According to RPBE on r2SCAN geometries, an Cu atom occupying an Ru site in amorphous Ru46W28N26 (arithmetic mean over sites) (remark: not checked against measurements; a learned potential made the glass; only 2 sites gave a value; sites were chosen for an easy hop of the host's atom) has an impurity–vacancy binding energy with a neighboring V_Ru (positive values mean attraction) of 0.22 eV.
According to LAK on r2SCAN geometries, a Ga atom (neighbours O at 1.85, 1.87, 1.92 and 1.97 Å; nearest metal Ga at 2.92 Å; 2.21 Å from the defect) at an O vacancy (charge +1; the missing O was bonded to 3 Ga; nearest metals Ga at 1.6 Å, Ga at 1.9 Å, Ga at 2.2 Å, Zn at 3.4 Å and Ga at 3.5 Å) in a-Ga-Zn-O (cation ratio Ga:Zn = 2:1) (remark: a learned potential made the glass; this form is never the stable one in HSE06) has a Ns↑ − Ns↓ in the atom's PAW sphere of 0.000 electrons, a l = 1 projected spin population in the atom's PAW augmentation sphere of 0.005 electrons and an on-site d spin population (PAW sphere) of 0.006 electrons.
At the DD-r2SCAN level, a Cl dopant on a N site (Cl_N) in AlN (most stable geometry for each charge state) (remark: not checked against measurements) shows a charge-state transition level (+/0) referenced to the VBM of 5.85 eV, a pressure coefficient of the (+1/0) transition level relative to the valence band maximum of -7 meV/GPa and a linear pressure coefficient of E_CBM − ε(+1/0) of 51 meV/GPa.
According to HSE06, F on Si's site in diamond cubic Si in Fd-3m has a full width at half maximum of the emission band at 300 K for electron capture at charge +1 of 0.21 eV.
At the ωB97M-V//ωB97X-D3(BJ) level, the gas-phase dissociation TiCpBr3⁻ → TiCpBr2⁻ + Br (remark: not checked against measurements; far from the other functionals) shows a reaction energy for dissociation at 0 K of 3.50 eV.
At the r2SCAN+rVV10 on rescaled rev-vdW-DF2 geometries level, B in place of one Si atom 4.5 Å below the Si-terminated hexagonal MoSi2(10-11) surface (remark: the same calculation in rev-vdW-DF2 missed its lab check on pure metals) shows a ΔE_sub (B from BH3(g) − 3/2 H2(g), Si to Si(s)) of 0.50 eV.
According to scalar-relativistic r2SCAN, an isolated pair of neutral He and Tl atoms (lowest electronic state found, spin-unrestricted) has a net number of unpaired electrons at 1.4 Å of 1, a net number of unpaired electrons at 1.5 Å of 1, a net number of unpaired electrons at 1.6 Å of 1, a net number of unpaired electrons at 1.8 Å of 1, a net number of unpaired electrons at 2 Å of 1 and a net number of unpaired electrons at 2.2 Å of 1.
According to LDA, tetragonal (P42/nmc) HfO2 with Gd on 12.5% of the cation sites, Ti on 6.25% of the cation sites and compensating vacancies on 3.12% of the O sites (stress-free, one quasi-random Hf26Gd4Ti2O62 cell) (remark: the same calculation in r2SCAN+rVV10 missed its lab check; the tetragonal cell is distorted, and is tetragonal only on average; nearer to cubic than to tetragonal) has a direction-averaged clamped-strain static permittivity of 23.5, a lowest principal clamped static permittivity ε^S of 20.8, an intermediate principal value of the clamped static dielectric tensor of 23.9 and a highest principal component of the static clamped-strain permittivity of 25.8.
At the HSE06 on r2SCAN geometries level, an O atom (bonded to 1 In, 1 Ga and 1 Zn; 3.99 Å from the defect) at an O vacancy holding one H (charge -1; as H on metal; the missing O was bonded to 2 In, 1 Ga and 1 Zn; nearest metals In at 1.3 Å, In at 2.1 Å, Ga at 2.3 Å, Zn at 2.7 Å and Ga at 3.4 Å) in amorphous InGaZnO4 (cooled at 3 K/ps) (remark: such values missed their lab check; a learned potential made the glass; metals trap two of the electrons, and in HSE06 such forms are almost never as stable as charge +1) shows a ¹⁷O QCC (C_Q) of 3.76 MHz.
At the r2SCAN level, IrAl (CsCl prototype), Σ3 (112)[1-10] symmetric tilt grain boundary, P on Ir site (one segregated atom for every 0.88 nm² of boundary) (remark: not checked against measurements) shows a Rice-Wang strengthening energy per solute atom (positive = strengthening, negative = embrittling), solute in its most stable site on either fracture surface of -4.03 eV, a W_sep(segregated) − W_sep(clean), solute at the lowest-energy site on either fracture surface of -0.74 J/m^2 and a free-surface segregation energy ΔE_seg^FS in IrAl, relative to the solute on a substitutional bulk site, for the most stable site on either fracture surface (negative = segregation favored) of -5.09 eV.
According to ωB97M-V//ωB97X-D3(BJ), gaseous Co(CO)3 has a 2S+1 (ground state) of 2.
According to HSE06, F on C's site next to N on C's site in 4H-SiC in P63mc (4H polytype, charge -1, spin 1/2, on the hexagonal site of C and the quasi-cubic site of C, about C1 symmetry, nucleus: C with 4 Si at 1.85 to 1.88 Å, 1.88 Å from the atom with the most spin) has a principal ¹³C hyperfine coupling constant of smallest magnitude of 29.0 MHz, a ¹³C hyperfine principal value A2 (intermediate in magnitude) of 29.6 MHz, a principal ¹³C hyperfine coupling constant of largest magnitude of 41.0 MHz and a part of the ¹³C hyperfine constant a_iso due to core-electron spin polarization of -3.28 MHz.